EAM (force field) run on FeCoPt3PdNi2 [No. 25], 1 + 1 superlattice finished: polycrystalline shear modulus in the Voigt-Reuss-Hill approximation = 59.04 GPa, E_Hill = 161.9 GPa, highest Gamma-point phonon wavenumber of the calculated cell = 252.8 cm⁻¹
LDA run on MoTe2, two-dimensional (2D) nanosheet, two layers, turned 180°, Te over Mo finished: EA = 4.1 eV
MACE-MPA-0 (machine-learned potential) run on Nb2TiMoN4 [No. 164], 1 + 1 superlattice finished: single-crystal elastic constant C44 = 141.1 GPa, Poisson's ratio νH in the Hill approximation = 0.300, isotropic aggregate VP = 8.637 km s⁻¹, transverse sound velocity vt of the polycrystalline aggregate = 4.615 km s⁻¹, Debye temperature (elastic) = 702.9 K
r²SCAN run on Ru2ZnSn [No. 123] finished: volumetric mass density = 10.73 g/cc, nearest-neighbor distance averaged over all atoms = 2.671 angstrom, a = 3.139 angstrom, lattice parameter c = 6.066 angstrom, mean interatomic distance between tin and its 8 nearest neighbouring atoms = 2.725 angstrom